First-principles data

## Cl substituting for Al at the metastable form of the coincidence interface of Al-terminated θ-CuAl2(001) with N-terminated WC-type TaN(0001), most stable site, one solute atom per 1.08 nm², matched at 3:15 surface cells, rotated by 15°, TaN strained by 0.1% and -3.7%
r2SCAN results
remark: an idealized interface, with no sites tried inside the TaN; the clean interface may be only metastable; a lower structure may exist
shortest Cl-Al distance from the solute: 2.29 Å
shortest Cl-N distance from the solute: 2.90 Å
Voronoi volume of the Cl solute: 18.1 Å³